Formula, Symmetry, Case, Method, Result
monoclinic AlIn5P6, No. 6, -, PET-MAD-S 1.6+D3(BJ) (machine-learned potential), lowest optical phonon at the zone centre (negative if imaginary) 50.01 cm⁻¹
monoclinic CaH4Mg, No. 11, -, DFT (PBE), lowest optical phonon at the zone centre (negative if imaginary) 106.2 cm⁻¹
BaSc2ZrO6, R32, -, PBE+U+D3(BJ)-ATM, lowest optical phonon at the zone centre (negative if imaginary) -228.1 cm⁻¹
InGaAlP3, Cm, at 4 GPa, DFT (PBE), lowest optical phonon at the zone centre (negative if imaginary) 76.53 cm⁻¹; mean electronic relative permittivity 9.604; long-wavelength refractive index (mean over directions) 3.099